First-principles data

Crystal, Symmetry, Case, Theory, Result
Ga2Ti2Fe, #127, -, PBEsol+DMFT, largest long-lived d-shell local moment in the paramagnetic state 1.079 Bohr magnetons; maximum equal-time d-shell moment 2.087 Bohr magnetons; m*/m_band 2.150
Tl-2212 (Tl2Cu2CaBa2O8), -, at a pressure of 4 GPa, PBEsol+DMFT, largest long-lived d-shell local moment in the paramagnetic state 0.114 Bohr magnetons; maximum equal-time d-shell moment 0.718 Bohr magnetons; m*/m_band 1.373
CuNi4Pt3, #139, at a pressure of 10 GPa, PBEsol+DMFT, largest long-lived d-shell local moment in the paramagnetic state 0.282 Bohr magnetons; maximum equal-time d-shell moment 1.043 Bohr magnetons; m*/m_band 1.652
TiVFeCo, F-43m, +1.6% biaxial strain in the (001) plane, PBEsol+DMFT, largest long-lived d-shell local moment in the paramagnetic state 0.716 Bohr magnetons; maximum equal-time d-shell moment 1.970 Bohr magnetons; m*/m_band 1.988
Bi3CuAuCo, #164, -1.6% biaxial strain parallel to (11-20), PBEsol+DMFT, largest long-lived d-shell local moment in the paramagnetic state 0.337 Bohr magnetons; maximum equal-time d-shell moment 1.417 Bohr magnetons; m*/m_band 1.362
CrScB4, #65, -, PBEsol+DMFT, largest long-lived d-shell local moment in the paramagnetic state 0.214 Bohr magnetons; maximum equal-time d-shell moment 1.888 Bohr magnetons; m*/m_band 1.209
Al4PtCo3, #47, -, PBEsol+DMFT, largest long-lived d-shell local moment in the paramagnetic state 0.229 Bohr magnetons; maximum equal-time d-shell moment 1.343 Bohr magnetons; m*/m_band 1.454
Rh5Co, P-3m1, -0.5% biaxial strain in the (0001) plane, PBEsol+DMFT, largest long-lived d-shell local moment in the paramagnetic state 0.923 Bohr magnetons; maximum equal-time d-shell moment 1.733 Bohr magnetons; m*/m_band 1.601
Ni3C, #182, -, PBEsol+DMFT, largest long-lived d-shell local moment in the paramagnetic state 0.064 Bohr magnetons; maximum equal-time d-shell moment 1.054 Bohr magnetons; m*/m_band 1.390
Ni2N, #60, -, PBEsol+DMFT, largest long-lived d-shell local moment in the paramagnetic state 0.125 Bohr magnetons; maximum equal-time d-shell moment 1.108 Bohr magnetons; m*/m_band 1.418
CoLu, #63, -, PBEsol+DMFT, largest long-lived d-shell local moment in the paramagnetic state 0.237 Bohr magnetons; maximum equal-time d-shell moment 1.442 Bohr magnetons; m*/m_band 1.401
MnFe2Ni, P4/mmm, "+1.6% biaxial strain in the (001) plane, other dimensions held", PBEsol+DMFT, largest long-lived d-shell local moment in the paramagnetic state 1.238 Bohr magnetons; maximum equal-time d-shell moment 2.264 Bohr magnetons; m*/m_band 2.561
MoKCsBr6, #216, -, PBEsol+DMFT, largest long-lived d-shell local moment in the paramagnetic state 1.880 Bohr magnetons; maximum equal-time d-shell moment 2.333 Bohr magnetons; m*/m_band 3.278
Ti2O3, #206, -, PBEsol+DMFT, largest long-lived d-shell local moment in the paramagnetic state 0.650 Bohr magnetons; maximum equal-time d-shell moment 1.377 Bohr magnetons; m*/m_band 2.285
Ga4Fe3Mn, #123, -, PBEsol+DMFT, largest long-lived d-shell local moment in the paramagnetic state 2.276 Bohr magnetons; maximum equal-time d-shell moment 2.784 Bohr magnetons
PtRh2Zr3, #123, -, PBEsol+DMFT, largest long-lived d-shell local moment in the paramagnetic state 0.074 Bohr magnetons; maximum equal-time d-shell moment 1.231 Bohr magnetons; m*/m_band 1.041
Hf2ZrNi4Ge2Si2, Immm, -, PBEsol+DMFT, largest long-lived d-shell local moment in the paramagnetic state 0.045 Bohr magnetons; maximum equal-time d-shell moment 1.004 Bohr magnetons; m*/m_band 1.157
Co3Ir3W2, #6, -, PBEsol+DMFT, largest long-lived d-shell local moment in the paramagnetic state 0.421 Bohr magnetons; maximum equal-time d-shell moment 1.513 Bohr magnetons; m*/m_band 1.428
Mn3Sn2, Pnma, -, PBEsol+DMFT, largest long-lived d-shell local moment in the paramagnetic state 2.739 Bohr magnetons; maximum equal-time d-shell moment 3.103 Bohr magnetons
NiPdBa2Sb2, #187, -, PBEsol+DMFT, largest long-lived d-shell local moment in the paramagnetic state 0.513 Bohr magnetons; maximum equal-time d-shell moment 0.992 Bohr magnetons; m*/m_band 2.403
FeTi2, #139, +0.5% biaxial strain parallel to (110), PBEsol+DMFT, largest long-lived d-shell local moment in the paramagnetic state 0.235 Bohr magnetons; maximum equal-time d-shell moment 1.677 Bohr magnetons; m*/m_band 1.260
Co2Pt5Ni3, C2/m, +1.6% biaxial strain in the (001) plane, PBEsol+DMFT, largest long-lived d-shell local moment in the paramagnetic state 1.443 Bohr magnetons; maximum equal-time d-shell moment 1.858 Bohr magnetons; m*/m_band 2.401
ZnNi6Fe, #123, -, PBEsol+DMFT, largest long-lived d-shell local moment in the paramagnetic state 2.395 Bohr magnetons; maximum equal-time d-shell moment 2.670 Bohr magnetons
Co2Fe2Si, #166, -, PBEsol+DMFT, largest long-lived d-shell local moment in the paramagnetic state 1.948 Bohr magnetons; maximum equal-time d-shell moment 2.376 Bohr magnetons
RuCa2LiO6, #87, -, PBEsol+DMFT, largest long-lived d-shell local moment in the paramagnetic state 0.520 Bohr magnetons; maximum equal-time d-shell moment 1.750 Bohr magnetons; m*/m_band 1.341
IrCr5, #123, at a pressure of 8 GPa, PBEsol+DMFT, largest long-lived d-shell local moment in the paramagnetic state 0.388 Bohr magnetons; maximum equal-time d-shell moment 1.994 Bohr magnetons; m*/m_band 1.286
Ru4YSi6, #121, -4.5% uniaxial deformation along [110], PBEsol+DMFT, largest long-lived d-shell local moment in the paramagnetic state 0.053 Bohr magnetons; maximum equal-time d-shell moment 1.419 Bohr magnetons; m*/m_band 1.063
CoGeF4, #15, at a pressure of 3 GPa, PBEsol+DMFT, largest long-lived d-shell local moment in the paramagnetic state 2.930 Bohr magnetons; maximum equal-time d-shell moment 2.942 Bohr magnetons
SnVO2, #166, -, PBEsol+DMFT, largest long-lived d-shell local moment in the paramagnetic state 1.939 Bohr magnetons; maximum equal-time d-shell moment 2.159 Bohr magnetons
W2TiS8, #164, in the unit cell of HfW2S8, PBEsol+DMFT, largest long-lived d-shell local moment in the paramagnetic state 0.047 Bohr magnetons; maximum equal-time d-shell moment 1.489 Bohr magnetons
Sn4V, #121, +2% uniaxial deformation along [100], PBEsol+DMFT, largest long-lived d-shell local moment in the paramagnetic state 0.920 Bohr magnetons; maximum equal-time d-shell moment 2.136 Bohr magnetons; m*/m_band 1.681
orthorhombic NiGe, Pnma, +2.4% shear strain between [100] and [001], PBEsol+DMFT, largest long-lived d-shell local moment in the paramagnetic state 0.019 Bohr magnetons; maximum equal-time d-shell moment 0.986 Bohr magnetons; m*/m_band 1.157